Computed values

* reaction TiCpCl* → TiCl* + (Cp)* on Si-terminated C54-TiSi2(111): r²SCAN+rVV10//rev-vdW-DF2 (remark: this method puts whole depositions too far uphill; the surface itself rearranges) reaction energy for separately adsorbed reactants and products 0.75 eV
* the reaction NHNH* → NHN* + H* on Cu(111): RPBE//rev-vdW-DF2 (remark: not checked against measurements) reaction energy for separately adsorbed reactants and products 0.18 eV
* clean Mo(110) surface, reaction Hhfac → hfac* + H* (by O-H scission; Hhfac = hexafluoroacetylacetone (enol)), 1.12 nm² cell: optB88-vdW//r²SCAN+rVV10 (remark: not checked against measurements) reaction energy from the separated reactants to the adsorbed products, with the surface annealed -4.53 eV
* Al(CH<sub>2</sub>CHCH<sub>2</sub>)(CH<sub>3</sub>)* fragmentation step giving Al(CH<sub>2</sub>CHCH<sub>2</sub>)* + CH<sub>3</sub>* on a NiAl(110) slab with an Al/Ni mixed termination: rev-vdW-DF2 (remark: this method puts whole depositions too far uphill) reaction energy for separately adsorbed reactants and products 0.51 eV
* OH-terminated amorphous HfO<sub>2</sub> (6.7 OH nm⁻²), reaction O-H* + Hf(NMe2)4 → O-Hf(NMe2)3* + HNMe2 (Hf(NMe2)4 = tetrakis(dimethylamido)hafnium) at a full inhibitor layer of butylphosphonic acid (bound by BuPO3H2 + OH* → PC4H10O3* + H2O; 3.3 per nm²), 1.19 nm² cell: rev-vdW-DF2//r²SCAN+rVV10 (remark: not checked against measurements; one patch of a glass that a learned potential made) ΔE<sub>r</sub> for forming the adsorbed products from the non-interacting reactants 1.62 eV, net reaction energy with reactants and products at infinite separation 0.36 eV
* the reaction acac* → CH3CCHC(CH3)O* + O* on Al-terminated RuAl(100), acac: acetylacetonate: optB88-vdW//rev-vdW-DF2 (remark: not checked against measurements) reaction energy for separately adsorbed reactants and products -0.24 eV
* *Al(N(CH₃)₂)2 + *TiI₄ → *Al(N(CH₃)₂)2I + *TiI₃ step over the Al-terminated γ-TiAl (110) facet: r²SCAN+rVV10//rev-vdW-DF2 (remark: this method puts whole depositions too far uphill; the energy of spin polarization is rev-vdW-DF2's; an adsorbed state has a lower form, perhaps behind a barrier; the slab's lower magnetic state isn't used) reaction energy for separately adsorbed reactants and products -1.81 eV
* the reaction RuCp2* → Ru(Cp)* + (Cp)* on Ru(10-15): RPBE//rev-vdW-DF2 (remark: this method puts whole depositions too far uphill) reaction energy for separately adsorbed reactants and products -2.12 eV
* reaction CH<sub>3</sub>CHCO* + O* → CH<sub>2</sub>CHCO* + OH* on the Co(0001) surface: rev-vdW-DF2 (remark: not checked against measurements) reaction energy for separately adsorbed reactants and products -0.04 eV
* clean Si(001)-(2×1) surface with As as the topmost atomic layer, reaction 2 As (top layer) → As2(g) + a dimer vacancy (desorption of a group V dimer) at the two atoms of one dimer (bare As and bare As), 2.36 nm² cell: rev-vdW-DF2//r²SCAN+rVV10 (remark: not checked against measurements; for the first to leave a perfect terrace; its electronic state is in doubt) energy of reaction to the separated products 6.16 eV
* SiOCH, modeled as methylated amorphous SiO<sub>2</sub> with 2.8 Si-CH<sub>3</sub> and 1.4 OH per nm², reaction O-H* + RuCp2 → O-Ru(C5H5)* + CpH (RuCp2 = bis(cyclopentadienyl)ruthenium), 1.45 nm² cell: HSE06-D3(BJ)//r²SCAN+rVV10 (remark: not checked against measurements; one patch of a glass that a learned potential made; the slab may have a lower form) ΔE<sub>r</sub> for forming the adsorbed products from the non-interacting reactants 0.63 eV, net reaction energy with reactants and products at infinite separation 2.07 eV, by-product desorption energy 1.45 eV
* reaction Ir(C2H4)2(Cp)* → Ir(C2H4)(Cp)* + C2H4* on Al/Ir-terminated IrAl(110): r²SCAN+rVV10//rev-vdW-DF2 (remark: this method puts whole depositions too far uphill) reaction energy for separately adsorbed reactants and products -2.63 eV
* Ir(CO)<sub>3</sub>* → Ir(CO)<sub>2</sub>* + CO* on Si-terminated IrSi(011) (lattice parameters b < a < c): r²SCAN+rVV10//rev-vdW-DF2 (remark: this method puts whole depositions too far uphill) reaction energy for separately adsorbed reactants and products -0.32 eV
* AlN(0001), with NH2 on three in four of the top Al atoms and NH3 on the rest, reaction N-H* + Ru(dmbd)(CO)3 → N-Ru(CO)3(dmbd·H)* (Ru(dmbd)(CO)3 = tricarbonyl(2,3-dimethylbutadiene)ruthenium), 1.00 nm² cell: ωB97M-V//r²SCAN+rVV10 (remark: not checked against measurements; includes a surface proton's move; the polar slab has an unscreened field) ΔE<sub>r</sub> for forming the adsorbed products from the non-interacting reactants 1.73 eV
* conversion of (acac)Al(CH<sub>3</sub>CH(CH<sub>2</sub>)CH<sub>3</sub>)2* to (acac)Al(CH<sub>3</sub>CH(CH<sub>2</sub>)CH<sub>3</sub>)* plus CH<sub>3</sub>CH(CH<sub>2</sub>)CH<sub>3</sub>* on Al<sub>3</sub>Sc(111) terminated by both Al and Sc atoms, acac: acetylacetonate: RPBE//rev-vdW-DF2 (remark: this method puts whole depositions too far uphill) reaction energy for separately adsorbed reactants and products -0.27 eV
* OH-terminated amorphous Al<sub>2</sub>O<sub>3</sub> (7.2 OH nm⁻²), reaction C3H9OSi* + H2 → C3H10OSi + H* at a full inhibitor layer of chlorotrimethylsilane (bound by SiMe3Cl + H* → SiC3H9* + HCl; 2.7 per nm²), 1.11 nm² cell: optB88-vdW//r²SCAN+rVV10 (remark: r2SCAN+rVV10 missed its lab check on layers' densities and losses; one patch of a glass that a learned potential made; other bonds change too; the slab has a lower form) ΔE<sub>r</sub> for forming the adsorbed products from the non-interacting reactants 1.09 eV, net reaction energy with reactants and products at infinite separation 2.43 eV, by-product desorption energy 1.35 eV